Crystal & System & Theory & Remark & Intensity-weighted harmonic frequency ΣI_iω_i/ΣI_i [cm-1] \\
\hline
a-SiO₂ (4.1 OH/nm²) & band of the bend of CH bonded to two C and Hf (the 6th highest in wavenumber of 6 such; 3 modes per cell) at the reacting site after the step O-H* + (O)2Hf(C5H5)(NMe2)* → (O)3Hf(C5H5)* + HNMe2 (earlier: HfCp(NMe2)3 binds at O-H and loses NMe2 as HNMe2, then the grafted group loses NMe2 as HNMe2 to another O-H), lateral cell size 1.5 nm² & GGA-PBEsol & such values missed their lab check in r2SCAN+rVV10; one small patch, and a learned potential made the glass; the product may have lower forms & 807 \\
a-InGaZnO₄ (6.9 OH/nm²) & band of the rock of CH3 bonded to Sn (the higher in wavenumber of 2 such; 3 modes per cell) at the reacting site before the step O-SnMe3* + H2O → O-SnMe2(OH)* + CH4 (earlier: SnMe4 binds at O-H and loses Me as CH4), lateral cell size 1.2 nm² & rev-vdW-DF2 & such values missed their lab check in r2SCAN+rVV10; one small patch, and a learned potential made the glass & 774 \\